First-principles data

Si(100)-(2×1) with one OH and one H coadsorbed on each dimer in a non-alternating arrangement along the row, Hf atom (in C6H16HfN2; bonded to 2 N, and to 2 O of the surface) of the adsorbed product of the step O-H* + O-Hf(NEtMe)3* → (O)2Hf(NEtMe)2* + HNEtMe (earlier: Hf(NEtMe)4 binds at O-H and loses NEtMe as HNEtMe), coverage 0.85 per nm²; r2SCAN+rVV10 (remark: the product may have lower forms); bond length Hf-N: 2.01 Å; shortest bond length Hf-O (to the surface): 1.97 Å; longest bond length Hf-O (to the surface): 1.99 Å; height above the adsorbate-free surface's top heavy atom: 1.1 Å